We ran Boltzmann equation in PET-MAD, on a structure that the potential relaxed and DFT didn't on CaCuAs (P63/mmc) (temperature: 300) and found that its relative weight of the Wigner coherence term in κ_lat at 300 K (BTE with an ML interatomic potential) is 2 %, its proportion of heat-carrying phonon scattering due to 4-phonon interactions at 300 K (Peierls-Boltzmann equation, machine-learning force field) is 9 % and its phonon mean free path at which the normalized cumulative κL reaches 0.5 (BTE with an MLFF, T = 300 K) is 22.2 nm.
When Li5PS4Br2 (Pmn21) (temperature: 300) is calculated with Boltzmann equation in PET-MAD, on a structure that the potential relaxed and DFT didn't, the relative weight of the Wigner coherence term in κ_lat at 300 K (BTE with an ML interatomic potential) is 10 %, the proportion of heat-carrying phonon scattering due to 4-phonon interactions at 300 K (Peierls-Boltzmann equation, machine-learning force field) is 15 % and the phonon mean free path at which the normalized cumulative κL reaches 0.5 (BTE with an MLFF, T = 300 K) is 37.2 nm.
When Ca2CoTaO6 (R-3) (temperature: 300) is calculated with Boltzmann equation in PET-MAD, on a structure that the potential relaxed and DFT didn't, the relative weight of the Wigner coherence term in κ_lat at 300 K (BTE with an ML interatomic potential) is 16 %, the proportion of heat-carrying phonon scattering due to 4-phonon interactions at 300 K (Peierls-Boltzmann equation, machine-learning force field) is 19 % and the phonon mean free path at which the normalized cumulative κL reaches 0.5 (BTE with an MLFF, T = 300 K) is 2.3 nm.
We ran Boltzmann equation in PET-MAD, on a structure that the potential relaxed and DFT didn't on CuReN2 (P63/mmc) (temperature: 300) and found that its relative weight of the Wigner coherence term in κ_lat at 300 K (BTE with an ML interatomic potential) is 0.0 %, its proportion of heat-carrying phonon scattering due to 4-phonon interactions at 300 K (Peierls-Boltzmann equation, machine-learning force field) is 9 % and its phonon mean free path at which the normalized cumulative κL reaches 0.5 (BTE with an MLFF, T = 300 K) is 200.6 nm.
We ran Boltzmann equation in PET-OMat, on a structure that the potential relaxed and DFT didn't on Rb4UO5 (I4) (temperature: 300) and found that its relative weight of the Wigner coherence term in κ_lat at 300 K (BTE with an ML interatomic potential) is 9 %, its proportion of heat-carrying phonon scattering due to 4-phonon interactions at 300 K (Peierls-Boltzmann equation, machine-learning force field) is 10 % and its phonon mean free path at which the normalized cumulative κL reaches 0.5 (BTE with an MLFF, T = 300 K) is 23.3 nm.
We ran Boltzmann equation in PET-MAD, on a structure that the potential relaxed and DFT didn't on CsBaSb (P63/mmc) (temperature: 300) and found that its relative weight of the Wigner coherence term in κ_lat at 300 K (BTE with an ML interatomic potential) is 8 %, its proportion of heat-carrying phonon scattering due to 4-phonon interactions at 300 K (Peierls-Boltzmann equation, machine-learning force field) is 12 % and its phonon mean free path at which the normalized cumulative κL reaches 0.5 (BTE with an MLFF, T = 300 K) is 11.3 nm.
We ran Boltzmann equation in PET-OMat, on a structure that the potential relaxed and DFT didn't on TmAuS2 (R-3m) (temperature: 300) and found that its relative weight of the Wigner coherence term in κ_lat at 300 K (BTE with an ML interatomic potential) is 1 %, its proportion of heat-carrying phonon scattering due to 4-phonon interactions at 300 K (Peierls-Boltzmann equation, machine-learning force field) is 21 % and its phonon mean free path at which the normalized cumulative κL reaches 0.5 (BTE with an MLFF, T = 300 K) is 52.1 nm.
We ran Boltzmann equation in PET-MAD, on a structure that the potential relaxed and DFT didn't on K3InP2 (Pccm) (temperature: 300) and found that its relative weight of the Wigner coherence term in κ_lat at 300 K (BTE with an ML interatomic potential) is 15 %, its proportion of heat-carrying phonon scattering due to 4-phonon interactions at 300 K (Peierls-Boltzmann equation, machine-learning force field) is 12 % and its phonon mean free path at which the normalized cumulative κL reaches 0.5 (BTE with an MLFF, T = 300 K) is 8.1 nm.
When Cs2BaCdSb2 (Pmc21) (temperature: 300) is calculated with Boltzmann equation in PET-OMat, on a structure that the potential relaxed and DFT didn't, the relative weight of the Wigner coherence term in κ_lat at 300 K (BTE with an ML interatomic potential) is 38 %, the proportion of heat-carrying phonon scattering due to 4-phonon interactions at 300 K (Peierls-Boltzmann equation, machine-learning force field) is 11 % and the phonon mean free path at which the normalized cumulative κL reaches 0.5 (BTE with an MLFF, T = 300 K) is 4.8 nm.
We ran Boltzmann equation in PET-MAD, on a structure that the potential relaxed and DFT didn't on orthorhombic BiTaO4 (temperature: 300) and found that its relative weight of the Wigner coherence term in κ_lat at 300 K (BTE with an ML interatomic potential) is 15 %, its proportion of heat-carrying phonon scattering due to 4-phonon interactions at 300 K (Peierls-Boltzmann equation, machine-learning force field) is 6 % and its phonon mean free path at which the normalized cumulative κL reaches 0.5 (BTE with an MLFF, T = 300 K) is 8.6 nm.
We ran Boltzmann equation in PET-MAD, on a structure that the potential relaxed and DFT didn't on OsP2 (P21/m) (temperature: 300) and found that its relative weight of the Wigner coherence term in κ_lat at 300 K (BTE with an ML interatomic potential) is 0.0 %, its proportion of heat-carrying phonon scattering due to 4-phonon interactions at 300 K (Peierls-Boltzmann equation, machine-learning force field) is 3 % and its phonon mean free path at which the normalized cumulative κL reaches 0.5 (BTE with an MLFF, T = 300 K) is 192.9 nm.
When Cs3K2ThP3 (C2/m) (temperature: 300) is calculated with Boltzmann equation in PET-MAD, on a structure that the potential relaxed and DFT didn't, the relative weight of the Wigner coherence term in κ_lat at 300 K (BTE with an ML interatomic potential) is 29 %, the proportion of heat-carrying phonon scattering due to 4-phonon interactions at 300 K (Peierls-Boltzmann equation, machine-learning force field) is 16 % and the phonon mean free path at which the normalized cumulative κL reaches 0.5 (BTE with an MLFF, T = 300 K) is 4.4 nm.
We ran Boltzmann equation in PET-MAD, on a structure that the potential relaxed and DFT didn't on Cu3AuTiTe4 (P-42m) (temperature: 300) and found that its relative weight of the Wigner coherence term in κ_lat at 300 K (BTE with an ML interatomic potential) is 11 %, its proportion of heat-carrying phonon scattering due to 4-phonon interactions at 300 K (Peierls-Boltzmann equation, machine-learning force field) is 22 %, its phonon mean free path at which the normalized cumulative κL reaches 0.5 (BTE with an MLFF, T = 300 K) is 47.7 nm, its a-axis lattice thermal conductivity at 300 K (BTE, machine-learned potential) is 0.96 W/mK, its κL along b at 300 K (BTE, MLIP) is 0.96 W/mK and its κL,c(300 K) from MLIP + phonon BTE is 0.58 W/mK.
We ran Boltzmann equation in PET-MAD, on a structure that the potential relaxed and DFT didn't on SrIF (P4/nmm) (temperature: 300) and found that its relative weight of the Wigner coherence term in κ_lat at 300 K (BTE with an ML interatomic potential) is 4 %, its proportion of heat-carrying phonon scattering due to 4-phonon interactions at 300 K (Peierls-Boltzmann equation, machine-learning force field) is 7 % and its phonon mean free path at which the normalized cumulative κL reaches 0.5 (BTE with an MLFF, T = 300 K) is 13.9 nm.
When BaSc2Si2O8 (R-3) (temperature: 300) is calculated with Boltzmann equation in PET-MAD, on a structure that the potential relaxed and DFT didn't, the relative weight of the Wigner coherence term in κ_lat at 300 K (BTE with an ML interatomic potential) is 21 %, the proportion of heat-carrying phonon scattering due to 4-phonon interactions at 300 K (Peierls-Boltzmann equation, machine-learning force field) is 13 % and the phonon mean free path at which the normalized cumulative κL reaches 0.5 (BTE with an MLFF, T = 300 K) is 2.3 nm.